Computed values

We ran PBEsol on HfZrV4N6 in C2/m and found that its density of states within about 0.4 eV of the Fermi energy is 0.567 states/eV per atom. In the lab, unstrained Fe5Si3 (Mn5Si3 type, P63/mcm) shows an ordered moment of 1.05 μB (for Fe, one of two inequivalent Fe sites). We ran RPBE on η-Fe5Si3 (-1% biaxial strain in the (0001) plane) and found that its density of states within about 0.4 eV of the Fermi energy is 0.816 states/eV per atom, its spin polarisation of the electronic states near the Fermi level is -50.48 % and its largest on-site spin moment is 1.874 Bohr magnetons. We ran PBEsol on Mo3Nb2Cr3N8 in Pm (remark: not the ground state) and found that its density of states within about 0.4 eV of the Fermi energy is 0.444 states/eV per atom, its spin polarisation of the electronic states near the Fermi level is 18.57 % and its largest on-site spin moment is 2.145 Bohr magnetons. We ran PBE on Ti4Nb3Al9 in P4/mmm (-2% biaxial strain in the (001) plane) and found that its density of states within about 0.4 eV of the Fermi energy is 0.624 states/eV per atom. When NbW3S7Se in P3m1 (+2% uniaxial strain along [1-100], other dimensions held) is calculated with PBE, the density of states within about 0.4 eV of the Fermi energy is 0.191 states/eV per atom. We ran BLYP on Sr2Hg2CTe in P-6 (at 1 GPa) and found that its density of states within about 0.4 eV of the Fermi energy is 0.273 states/eV per atom. We ran rSCAN on Ti6VSiC4 in P-6m2 and found that its density of states within about 0.4 eV of the Fermi energy is 0.431 states/eV per atom, its spin polarisation of the electronic states near the Fermi level is 13.69 % and its largest on-site spin moment is 1.613 Bohr magnetons. We ran LDA on Ge6SiC5 in Cm (at 8 GPa) and found that its density of states within about 0.4 eV of the Fermi energy is 0.188 states/eV per atom. When Ag2Cd in P63/mmc (on the lattice of Cu2Cd) is calculated with PBE, the density of states within about 0.4 eV of the Fermi energy is 0.315 states/eV per atom. We ran PBEsol on MoReTe4 in C2/m and found that its density of states within about 0.4 eV of the Fermi energy is 0.392 states/eV per atom. We ran PBE on ZrTa2C3 in C2/m and found that its density of states within about 0.4 eV of the Fermi energy is 0.288 states/eV per atom and its relative energy E_rel (reference: Immm ordering) is -9.074 meV/atom. When HfMoN2 in P3m1 (-1.6% biaxial strain in the (0001) plane) is calculated with PBEsol, the density of states within about 0.4 eV of the Fermi energy is 0.339 states/eV per atom, the strain-induced change in total energy is 10.44 meV/atom and the half-trace of the in-plane stress tensor (compression negative) is -9.892 GPa. We ran PBE on Fe3SSe2 in P-6m2 (-2.4% uniaxial strain along [1-100], other dimensions held) and found that its density of states within about 0.4 eV of the Fermi energy is 1.060 states/eV per atom, its spin polarisation of the electronic states near the Fermi level is -34.30 %, its largest on-site spin moment is 2.721 Bohr magnetons, its strain-induced change in total energy is 1.867 meV/atom and its longitudinal stress in uniaxial tension (+) or compression (−) is -1.692 GPa. When MnFeNi2 in P4/mmm (-3% biaxial strain in the (001) plane) is calculated with PBEsol, the density of states within about 0.4 eV of the Fermi energy is 1.020 states/eV per atom, the largest on-site spin moment is 2.556 Bohr magnetons, the strain-induced change in total energy is 19.64 meV/atom and the half-trace of the in-plane stress tensor (compression negative) is -9.531 GPa. We ran PBE on Cu2NiTi3S8 in R-3m and found that its density of states within about 0.4 eV of the Fermi energy is 0.416 states/eV per atom, its spin polarisation of the electronic states near the Fermi level is 11.40 % and its largest on-site spin moment is 0.784 Bohr magnetons. We ran PBE on BiRuO3 in R3m and found that its density of states within about 0.4 eV of the Fermi energy is 0.620 states/eV per atom.